Simulation summary

At the r2SCAN level, Li on In's site in zinc-blende InP (F-43m) (in its lowest form at each charge) shows an isotropic principal value of the elastic dipole (positive if it expands the crystal) (charge -2, Fermi level at the valence band top) of -3.6 eV.
At the transition-state theory on PBEsol level, a single Mo adatom on Ru(0001) with Bi in a quarter of its top layer (remark: not checked against measurements; a lower route may have been missed; the adatom is metastable, as it's lower once it enters or rearranges the surface; the clean slab's structure differs between functionals; the added element's arrangement is assumed; the prefactor is assumed, and may be tenfold off) shows a rate per path of exchange with a surface atom (25 °C) of 4.5e-06 s⁻¹, a rate per path of exchange with a surface atom (100 °C) of 0.025 s⁻¹, a rate per path of exchange with a surface atom (250 °C) of 500 s⁻¹ and a rate per path of exchange with a surface atom (400 °C) of 130000 s⁻¹.
At the rev-vdW-DF2 level, the band of the rock of SiH2 bonded to two Si (the higher in wavenumber of 2 such; one mode per cell) at the reacting site before the step H* + H* → H2(g) (with both atoms from the first of two neighbouring top atoms that aren't dimerised (SiH-H and SiH-H); each site atom also has an outer H) on hydrogen-covered 2×1 silicon (001) surface (supercell cross-section 2.4 nm²) (remark: less sure, as it couples to atoms that were held) shows a harmonic wavenumber of 413 cm-1.
At the rev-vdW-DF2 level, S diffusion into the Si-terminated CoSi2(111) surface (S areal density 2.0 nm⁻², initial state: most stable surface site, final state: most stable subsurface site no deeper than 2.58 Å) (remark: not checked against measurements; the thin clean slab is slightly more stable with its upper planes slid; a lower route may have been missed; the saddle leads to a state with a displaced host atom) shows a rate prefactor (300 °C) of 1.8e+12 s⁻¹.
At the r2SCAN+rVV10//rev-vdW-DF2 level, CF3 adsorbed on O-precovered Rh(111) with 6.0 O atoms per nm² (cell cross-section 1.01 nm^2) (remark: the same calculation in rev-vdW-DF2 missed its lab check on clean surfaces; the slab's lower magnetic state isn't used) shows a formation energy (against HF(g), CH4(g) and H2(g)) of 2.11 eV and a change in adsorption energy from the clean surface (positive if weaker) of 0.11 eV.
According to HSE06, interstitial C in wurtzite AlN (P63mc) (charge +2) (remark: from a small supercell, whose images affect the defect strongly) has a distance from C to N (the nearest N) of 1.17 Å, a distance from C to Al (the nearest Al) of 1.91 Å and a distance from C to Al (the 2nd to 3rd nearest Al) of 2.40 Å.
According to HSE06 ΔSCF on r2SCAN+rVV10 geometries, an O atom (in C3H9HfNO; bonded to H and Hf) of the adsorbed product of the step (O)2Hf(NEtMe)2* + H2O → (O)2Hf(NEtMe)(OH)* + HNEtMe (earlier: Hf(NEtMe)4 binds at O-H and loses NEtMe as HNEtMe, then the grafted group loses NEtMe as HNEtMe to another O-H) on amorphous SiO2 with 4.1 OH groups/nm² (adsorption density 0.69 nm⁻²) (remark: not checked against measurements; one small patch, and a learned potential made the glass; the surface is metastable, as it has a lower form; the product may have lower forms) has a core-level O 1s binding-energy shift (relative to O bonded to 2 H in gaseous H2O) of -2.53 eV.
According to r2SCAN, a Zn atom (bonded to 4 O; 3.00 Å from the defect) at an O vacancy holding two H (charge +2; as one H on metal and a hydroxyl; the missing O was bonded to 4 In; nearest metals In at 1.9 Å, In at 2.2 Å, In at 2.3 Å, In at 2.3 Å and Zn at 3.5 Å) in a-In-Zn-O (cation ratio In:Zn = 1:1) (remark: not checked against measurements; a learned potential made the glass; without the cell's charged background, about 0.2 eV higher per unit of positive charge; with the core hole its sign may differ) has an initial-state Zn 1s binding-energy shift (relative to its element's mean in the defect-free film) of 0.17 eV and an initial-state Zn 1s binding-energy shift (relative to the same atom without the defect) of 0.01 eV.
At the HSE06-D3(BJ)//r2SCAN+rVV10 level, MoOF4 adsorbed on a full inhibitor layer of aniline (bound by aniline + OH* → C6H6N* + H2O; 4.5 per nm²) on amorphous Al2O3 with 7.2 OH/nm² (simulation cell cross-section 1.11 nm²) (remark: not checked against measurements; one patch of a glass that a learned potential made; the slab has a lower form) shows a molecular adsorption energy (negative if bound) of -0.34 eV.
According to LC-ωPBE-D3(BJ)/SMD//B3LYP-D4, the aqueous oxidation of the Si-Si bond of Si(OH)3-SiH3 (a cluster model of silicon) by HOCl (3 further explicit waters, etchant at 1 mol/L, an alternative to the lowest path found, multistep oxidation) (remark: this method missed its lab check) has a Gibbs energy barrier at 25 °C (largest rise from the reactants or any minimum reached first) of 92.9 kJ/mol.
According to DD-PBE0, interstitial hydrogen in low-density amorphous InGaZnO4 (5.24 g/cm³) (EF at CBM, ½H2 as reference state, 168-atom structure no. 6) (remark: a learned potential made the glass; the activation energy is too high, to judge by measurements) has a lowest formation energy plus long-range migration barrier (charge +1) of 1.11 eV.
According to RPBE on rescaled r2SCAN geometries, a self-supporting film (orientation (110), thickness 2.95 nm) of RuAl (Pm-3m, no. 221) (14 atomic layers thick, top surface covered by an ordered oxygen overlayer at 7.9 atoms nm⁻²) (remark: this method missed its lab check on elements' work functions) has a work function (mean of the top and bottom faces) of 5.09 eV.
At the LDA level, a parallel bilayer of BN midway between Ab Bc and Ab Ca stacking (at +1% biaxial strain, sites lettered from the bottom, anions in capitals) (remark: not checked against measurements) shows an energy relative to Ab Bc stacking of 4.88 meV per unit cell and an interlayer spacing between the facing atomic planes of 3.272 Å.
At the ωB97X-D3(BJ) level, gaseous Rh(thd)(CO)2⁺ (doublet, cation of: dicarbonyl(2,2,6,6-tetramethyl-3,5-heptanedionato)rhodium) shows a Rh-O distance (center to ligand) of 1.964 Å, a Rh-C distance (center to ligand) of 1.983 Å, a C-Rh-C angle of 95 degrees, a smallest C-Rh-O angle of 86 degrees, a largest C-Rh-O angle of 179 degrees and a O-Rh-O angle of 92 degrees.
According to r2SCAN+rVV10, atomic N adsorbed on bare hexagonal La2O3(0001) (0.83/nm² coverage) (remark: a bond of the surface opens) has a deformation energy of the surface of 2.46 eV, an interaction energy of the deformed adsorbate and surface of -4.44 eV, a nonlocal dispersion term of the adsorption energy of -0.10 eV, a zero-point energy change on adsorption of 0.09 eV and a highest harmonic wavenumber of the adsorbate of 1185 cm-1.
According to detailed balance with unit sticking on rev-vdW-DF2, CH2CCH2 on a tetragonal MoSi2(110) surface terminated by both Mo and Si atoms (remark: this method missed its lab check on binding energies) has a log10 of the desorption rate constant in s⁻¹ (200 °C) of -7.5, a log10 of the desorption rate constant in s⁻¹ (300 °C) of -3.0 and a log10 of the desorption rate constant in s⁻¹ (400 °C) of 0.1.